WMoSeTe3 (P3m1), S substituting for Se, 1 in 4; optB88-vdW (remark: doubtful: it includes the strain energy of another functional's geometry); substitution energy E_sub -0.46 eV
gallium(II) sulfide (R3̄m), isolated sheet, 1 layer; DFT-LDA; CBM depth below vacuum 3.98 eV
body-centered cubic tantalum, Mo_Ta defect, 1 in 32; DFT (PBEsol); unit-cell edge length a 3.277 Å; mean dopant–neighbour distance over the 8 closest atoms 2.788 Å; relative change in volume per atom -0.472 %
β-Ge3N4 (P63/m), (0001) surface, 7.8 Å film; PBE+D3; CBM depth below vacuum 5.08 eV
Zn₂SnGeO₆ (R3); DFT (PBE); mean clamped-ion dielectric constant 4.714; mean long-wavelength refractive index 2.171
SnSi4Ge5 (I-4m2); HSE06@PBE; calculated largest eigenvalue gap in the neighborhood of the Fermi level 0.719 eV; calculated HOMO-LUMO gap 0.719 eV
MgZnSSe (P3m1), neutral Mg vacancy (next to 1 S and 3 Se), 48-atom cell, from the pure elements; SevenNet-0+D3(BJ) (machine-learned potential); formation energy E_f 4.20 eV
(110)-oriented Ti₄AgCu surface (P4/mmm), 6.2 Å film; r²SCAN+rVV10 (remark: doubtful: it includes the strain energy of another functional's geometry); E_surf 2.34 J/m^2